DFT results

compound	space group	case	theory	remark	result
baddeleyite (zirconia)	-	niobium substitutional on zirconium	DD-RSH-CAM	less sure for a partly filled d or f shell; this method missed its lab check	(+1/0) donor level above the valence band 4.38 eV; (+1/0) donor level below the conduction band 1.91 eV; (0/-1) acceptor level above the valence band 5.02 eV; (0/-1) acceptor level below the conduction band 1.27 eV
gas-phase reaction Pb(OiPr)4 → Pb(OiPr)3 + OiPr	-	-	a collision-limit estimate on ωB97M-V//PBE0-D3(BJ)	not checked against measurements	log10 of the upper limit to the high-pressure-limit rate constant (s⁻¹) at 200 °C -1.8; log10 of the upper limit to the high-pressure-limit rate constant (s⁻¹) at 300 °C 2.1; log10 of the upper limit to the high-pressure-limit rate constant (s⁻¹) at 400 °C 4.9
clean Si(111)-2×2 with adatoms	-	band of the symmetric Si-H stretch of SiH3 bonded to Si (2 modes per cell) at the reacting site after the step Si2H6(g) → SiH3* + SiH3* (at an adatom and the nearest rest atom (bare Si and bare Si)), lateral cell size 1.5 nm²	rev-vdW-DF2	the product may have lower forms	average length of the stretching bonds 1.497 Å
gaseous BH(NMe2)	-	name: (dimethylamido)hydridoboron	binary-encounter-Bethe (BEB) theory on Hartree-Fock orbitals with an ωB97M-V threshold	not checked against measurements	total ionisation cross section σ_ion for 50 eV electrons 9.35 Å²; total ionisation cross section σ_ion for 70 eV electrons 9.90 Å²; total ionisation cross section σ_ion for 100 eV electrons 9.61 Å²; total ionisation cross section σ_ion for 200 eV electrons 7.59 Å²; total ionisation cross section σ_ion for 500 eV electrons 4.44 Å²; total ionisation cross section σ_ion for 1000 eV electrons 2.69 Å²
gaseous Si(NMe2)3(OMe)	-	name: tris(dimethylamino)(methoxy)silane	binary-encounter-Bethe (BEB) theory on Hartree-Fock orbitals with an ωB97M-V threshold	not checked against measurements	maximum total electron ionization cross section σ_max 29.7 Å²; position of the maximum in the electron ionisation cross-section 78 eV
Ir2 cluster adsorbed on clean TaC(100)	-	lowest-energy isomer identified, without surface reaction	r2SCAN+rVV10	this method missed its lab check	per-atom dissociation energy of the supported cluster into isolated adatoms 0.55 eV; E_(N−1) + E1 − EN (adsorbed clusters and isolated adatom) 1.09 eV; energy per atom above the bulk-metal reference 1.35 eV; average energy per atom needed to remove all atoms of the cluster from the surface to vacuum as free atoms 6.22 eV
gaseous In(CH2tBu)Cl2	-	name: dichloro(neopentyl)indium	ωB97M-V//ωB97X-D3(BJ)	not checked against measurements; the ion is at best metastable	adiabatic ionization energy 9.16 eV
HfZrO4	Cmmm	interstitial P	r²SCAN	-	net atomic charge of P from Bader analysis, defect charge state +5 3.86 e; net atomic charge of P from Bader analysis, defect charge state +3 2.50 e; net atomic charge of P from Bader analysis, defect charge state -1 -0.29 e; net atomic charge of P from Bader analysis, defect charge state -3 -1.44 e; net atomic charge of P from Bader analysis, defect charge state -4 -1.53 e; net atomic charge of P from Bader analysis, defect charge state -5 -1.62 e
Ag at a (10-11)[1-210] STGB in hcp Ru	-	substitutional at Ru site, 2.53 solute atoms/nm²	LAK + Landauer transport	the same calculation in r2SCAN missed its lab check on pure metals' clean boundaries; may not be converged	ΔγGB (specific resistance change from the clean GB) 0.186 fΩ m²; ASR (area-specific resistance) 0.474 fΩ m²; mean electron reflectance 43.5 %; Landauer conductance per unit cross-sectional area 0.9190 ×10¹⁵ S/m²
InGaZnO4	P2/m	Hf on In's site, with its cations ordered, in its lowest form at each charge	HSE	not checked against measurements	hydrostatic strain-induced shift in formation energy for charge state q = +1 at ΔV/V = -1.5%, with EF at the valence band maximum 7 meV; hydrostatic strain-induced shift in formation energy for charge state q = +1 at ΔV/V = +1.5%, with EF at the valence band maximum -8 meV; change in defect formation energy at -2% biaxial strain in the (001) plane for charge state +1, with the Fermi level at the VBM -109 meV; change in defect formation energy at +2% biaxial strain in the (001) plane for charge state +1, with the Fermi level at the VBM 106 meV; change in defect formation energy at -1% strain under uniaxial stress along [100], charge state +1, Fermi level at the VBM -2 meV; change in defect formation energy at +1% strain under uniaxial stress along [100], charge state +1, Fermi level at the VBM 1 meV
amorphous oxide with a metal composition of In:Ga:Zn = 2:2:1	-	O atom (bonded to 1 In, 1 Ga and 1 Zn at 1.81 to 2.04 Å), quenched structure 5, no defects	HSE06 on r2SCAN geometries	such values missed their lab check; a learned potential made the glass	¹⁷O quadrupolar coupling constant C_Q 6.51 MHz
IrF4 adsorbed on Al/Ir-terminated IrAl(110)	-	-	optB88-vdW//rev-vdW-DF2	the same calculation in rev-vdW-DF2 missed its lab check on binding energies	adsorption Gibbs free energy ΔG_ads(T, p) at T = 200 °C and p = 10 Pa, harmonic approximation -3.87 eV; adsorption Gibbs free energy ΔG_ads(T, p) at T = 300 °C and p = 10 Pa, harmonic approximation -3.58 eV; adsorption Gibbs free energy ΔG_ads(T, p) at T = 400 °C and p = 10 Pa, harmonic approximation -3.29 eV